Computed values

| Crystal | Case | Method | Remark | C-C distance in the transition state (breaking bond) [Å] | Magnitude of the transition state's imaginary frequency (rigid slab) [cm-1] | Net Bader charge on the adsorbate in the transition state [e] | Zero-point correction to the forward barrier [eV] |
|---|---|---|---|---|---|---|---|
| CHCCHC* → CHCCH* + C* on Ir(111) | - | rev-vdW-DF2 | - | 2.09 | 436 | -0.73 | -0.10 |
| step with initial state cyclo[CCCCH(O)CHCH]* and final state CCHCHCH(O)CC* on Mo (321) | - | rev-vdW-DF2 | the barrier may be too low, as DFT didn't follow the whole path | 2.06 | 138 | -2.98 | -0.06 |
| rearrangement of surface-bound C6 from its cyclic to its open-chain isomer on the Ru (0001) facet | chain-C6: a chain of bare carbon atoms, ring-C6: a ring of bare carbon atoms | rev-vdW-DF2 | - | 2.02 | 532 | -1.48 | -0.07 |
| surface reaction CH3C(O)2CC(CH2)O_ads → CH3C(O)O_ads + CH2C(C)O_ads over Rh(211) | - | rev-vdW-DF2 | - | 2.10 | 511 | -1.27 | -0.05 |